DFT results

Calculations on the Al-W pair (Al_Hf–W_Hf) in m-hafnium oxide (charge 0, spin 1/2, about C1 symmetry, nucleus: O with 1 W at 1.96 Å and 2 Hf at 2.13 to 2.17 Å, 1.96 Å from the atom with the most spin) with r2SCAN on HSE06 geometries (remark: in a test radical the isotropic part was over 25% off the all-electron value) yield an isotropic ¹⁷O hyperfine coupling a of -3.21 MHz and an axial ¹⁷O hyperfine coupling b (A∥ = a + 2b) of -7.11 MHz.
With HSE06, we obtain for the La-La pair (La_Zr–La_Zr) in monoclinic zirconia (charge -1, spin 1/2, about C1 symmetry, nucleus: O with 3 Zr at 2.05 to 2.18 Å, 2.84 Å from the atom with the most spin) (remark: this charge is never the stable one) an isotropic ¹⁷O hyperfine coupling a of -5.89 MHz, an axial ¹⁷O hyperfine coupling b (A∥ = a + 2b) of -4.93 MHz, a quadrupole coupling eQVzz/h of ¹⁷O of 1.25 MHz, a field-gradient asymmetry η of 0.79, a net spin on the atom (in its Voronoi cell) of 0.027 electrons and a net s spin on the atom (in its PAW sphere) of 0.001 electrons.